crystal & space group & case & functional & result & experiment \\
\hline
Mg$_5$ZnO$_6$ (magnesium zinc oxide) & P-4m2 & (110) facet, slab thickness = 7.9 Å & hybrid DFT (HSE06) & surface energy 1.0 J m-2 & - \\
ScTa2Fe9 & C2/m & Pb substituting for Ta, 1 in 6 & HSEsol & near-Fermi-level density of states (DOS, window half-width ≈ 0.4 eV) 0.405 states/eV per atom; spin polarization near the Fermi level -3.24 %; cell spin magnetic moment 59.4 μB; maximum local spin moment 2.848 μB & - \\
BaRh$_2$Ge$_2$ (barium rhodium germanide) & I4/mmm & (101) facet, slab thickness = 11.8 Å & hybrid DFT (HSE06) & near-Fermi-level density of states (DOS, window half-width ≈ 0.2 eV) 0.412 states/eV per atom & - \\
Ca$_4$GaSb (calcium gallium antimonide) & P4/mmm & neutral Sb vacancy (VSb), vs. pure elements, 24 atoms/cell & DFT (PBEsol) & E$_f$ 3.5 eV & - \\
FrLuS$_2$ (francium lutetium sulfide) & R-3m & - & PET-MAD-S 1.6+D3(BJ) (machine-learned potential) & bulk modulus K 46 GPa & - \\
Ca-Mg-La-Ag compound CaMg$_2$LaAg$_4$ & R-3m & - & DFT-LDA & near-Fermi-level density of states (DOS, window half-width ≈ 0.4 eV) 0.559 states/eV per atom & - \\
V$_2$ZnN (vanadium zinc nitride) & R-3m & (11-20) facet, slab thickness = 5.7 Å & SG4 & near-Fermi-level density of states (DOS, window half-width ≈ 0.2 eV) 0.897 states/eV per atom & - \\
cadmium oxide (CdO) & P6$_3$/mmc & (0001) facet, slab thickness = 7.1 Å & DFT (PBEsol) & surface energy 0.6 J m-2 & CdO (Fm-3m): mean surface energy 0.5 J/m² (rough surface enthalpy from heat of dissolution of powder, heat of solution calorimetry) \\
Pd-Ag-Bi compound Pd$_6$AgBi & P4/mmm & - & hybrid DFT (HSE06) & near-Fermi-level density of states (DOS, window half-width ≈ 0.4 eV) 0.493 states/eV per atom & - \\
Ti8Al3Ga3 & C2/m & - & DFT (PBEsol) & bulk modulus K 127 GPa & - \\
Rh-Ni-Ga compound Rh$_3$NiGa$_2$ & P4/mmm & Sn at the Ga position (SnGa), 1 of 8 replaced & HSE12 & near-Fermi-level density of states (DOS, window half-width ≈ 0.4 eV) 0.202 states/eV per atom; spin polarization near the Fermi level -30.87 %; cell spin magnetic moment 6.91 μB; maximum local spin moment 1.462 μB & - \\
Ta2Si & I4/mcm & (100) surface, 15.3 Å film & DFT (r2SCAN) & near-Fermi-level density of states (DOS, window half-width ≈ 0.2 eV) 0.688 states/eV per atom & - \\
La3RhNi2Sn3 & P-62m & - & SevenNet-0 (machine-learned potential) & V/N 23 Å³/atom & - \\
Y-Zr-Ga compound YZr$_2$Ga$_9$ & P4/mmm & neutral Ga vacancy (VGa) (site 3 of 4), vs. pure elements, 24 atoms/cell & DFT-LDA & E$_f$ 0.9 eV & - \\
Ga$_6$PAs$_5$ & Pm & Bi at the As position (BiAs) (site 3 of 5), 1 of 10 replaced & hybrid DFT (HSE06) & calculated maximum gap around the Fermi energy 1.017 eV; calculated energy gap between occupied and unoccupied states 1.017 eV & - \\
La2Zn4Al3Si & P-4m2 & neutral Si vacancy, 40-atom cell & DFT (PBEsol) & near-Fermi-level density of states (DOS, window half-width ≈ 0.4 eV) 0.325 states/eV per atom & - \\